unsupported 4-cation-layer (001) slab cleaved from ferroelectric o-Hf$_{0.5}$Zr$_{0.5}$O$_{2}$ (Pca21), polar axis: c, ordering: alternate Hf/Zr planes, supercell: 1×2, O²⁻ transferred from negative to positive face: 1 per 53 Å² by r²SCAN+rVV10 (remark: not checked against measurements; it may have no barrier to the lower form; only metastable) -> polar displacement of the cations relative to the anions in the film's middle (in-plane magnitude) 0.023 Å
unsupported (001) nanosheet comprising 6 cationic layers of t-HfO$_{2}$ (P42/nmc), indexed using lattice parameters 3.6, 3.6 and 5.2 Å, applied biaxial strain of +3%, nothing adsorbed by r²SCAN+rVV10 (remark: not checked against measurements; it may have no barrier to the lower form; only metastable) -> polar displacement of the cations relative to the anions in the film's middle (in-plane magnitude) 0.116 Å, polar displacement of the cations relative to the anions in the film's middle (out-of-plane magnitude) 0.000 Å